Simulation summary

- Sn4GeSi3 (R3m): HSE06 hybrid DFT (remark: doubtful: the average over energy may be far from the value at the Fermi level itself, and can even change the other way) density of electronic states g(E) within roughly 0.4 eV on either side of the Fermi level 0.145 states/eV per atom
- Ag2SnS2Se (Cmc2_1), (100) facet, 6.1 Å slab: HSE06 hybrid DFT ionisation energy 6.43 eV